Compound  Case  Functional  Remark  Result
[Hf(C₂H₅O₂)(OH)(H₂O)₆]²⁺(aq)  dodecahedral, singlet, ligand bound by 1 alcohol O, protonated at alcohol O; ligand, in any protonation state: ethylene glycol  B3LYP-D4/C-PCM with no outer waters  -  length of the O–H bond to the most positive H atom 0.972 Å; zero point energy EZP 625.4 kJ/mol; CN of Hf 8
Zn diffusion along the (21-31) twin boundary in hcp Ru  -  r2SCAN  this method missed its lab check  Zn_Ru–V_Ru pair migration barrier along [-12-1-3] 1.89 eV; migration barrier of the pair of substitutional Zn and a vacancy on Ru sites (in the plane, perpendicular to [-12-1-3]) 1.89 eV; Zn interstitial(cy) migration barrier along [-12-1-3] 1.26 eV; migration barrier of the Zn interstitial or interstitialcy (in the plane, perpendicular to [-12-1-3]) 1.81 eV